Computed values

formula; symmetry; method; result
AlNbO4; P2/c; GGA-PBEsol; "Hill shear modulus 91.97 GPa; polycrystalline Young's modulus (Hill) 240.9 GPa; Poisson's ratio νH in the Hill approximation 0.310; polycrystalline P-wave velocity 8.102 km s⁻¹; speed of sound (shear waves, polycrystal) 4.254 km s⁻¹"
CrMn2Pt; Fm-3m; PET-OMat-S (machine-learned potential); "Hill shear modulus 28.74 GPa; polycrystalline Young's modulus (Hill) 80.79 GPa; elastic stiffness c11 144.7 GPa; elastic stiffness c12 142.1 GPa; elastic stiffness c44 89.64 GPa; Poisson's ratio νH in the Hill approximation 0.406"
VTa8; I4/mmm; PET-OMAD-S (machine-learned potential); "Hill shear modulus 28.32 GPa; polycrystalline Young's modulus (Hill) 80.63 GPa; elastic stiffness c11 212.7 GPa; elastic stiffness c12 155.8 GPa; elastic stiffness c13 156.7 GPa; elastic stiffness c33 214.9 GPa"
ordered HfIrCoIn0.5Al0.5; P-4m2; PET-OMat-S (machine-learned potential); "Hill shear modulus 64.34 GPa; polycrystalline Young's modulus (Hill) 172.3 GPa; elastic stiffness c11 281.6 GPa; elastic stiffness c12 92.09 GPa; elastic stiffness c13 155.8 GPa; elastic stiffness c33 231.1 GPa"
RuCo3Ni3; R3m; PET-OMat-S (machine-learned potential); "Hill shear modulus 102.9 GPa; polycrystalline Young's modulus (Hill) 261.1 GPa; elastic stiffness c11 360.5 GPa; elastic stiffness c12 129.4 GPa; elastic stiffness c13 86.77 GPa; elastic stiffness c33 363.5 GPa"
MnFe3Al2; Cmmm; PET-OMat-S (machine-learned potential); "Hill shear modulus 98.14 GPa; polycrystalline Young's modulus (Hill) 240.0 GPa; Poisson's ratio νH in the Hill approximation 0.223; polycrystalline P-wave velocity 6.439 km s⁻¹; speed of sound (shear waves, polycrystal) 3.846 km s⁻¹; Debye temperature (elastic) 560.9 K"
In2S2Se; R-3m; rev-vdW-DF2; "Hill shear modulus 23.06 GPa; polycrystalline Young's modulus (Hill) 57.79 GPa; elastic stiffness c11 110.2 GPa; elastic stiffness c12 37.72 GPa; elastic stiffness c13 19.10 GPa"
Si4NbC3N2; R-3m; SevenNet-0 (machine-learned potential); "Hill shear modulus 56.39 GPa; polycrystalline Young's modulus (Hill) 159.9 GPa; elastic stiffness c11 520.8 GPa; elastic stiffness c12 274.4 GPa; elastic stiffness c13 174.4 GPa; elastic stiffness c33 623.2 GPa"